Simulation summary

At the a collision-limit estimate on ωB97M-V//PBE0-D3(BJ) level, the gas-phase reaction [Li(OtBu)]2 → 2 Li(OtBu) (remark: not checked against measurements) shows a common logarithm of an upper bound on the high-pressure-limit rate constant in s⁻¹ at 200 °C of -8.9, a common logarithm of an upper bound on the high-pressure-limit rate constant in s⁻¹ at 300 °C of -4.3 and a common logarithm of an upper bound on the high-pressure-limit rate constant in s⁻¹ at 400 °C of -1.0.
According to rev-vdW-DF2, an ordered monolayer of the thiol C6H6S (R-SH → RS* + H*, R = phenyl, H* on a surface anion) on bare monoclinic HfO2(-111) substrate (4.58 molecules per nm², 2 per cell) (remark: this kind of calculation missed its lab check; protons moved, so the layer isn't quite the equation's product) has a molecular layer thickness, taken as the vertical distance from the uncoated surface's top atom to the layer's top atom, H not counted of 5.1 angstrom.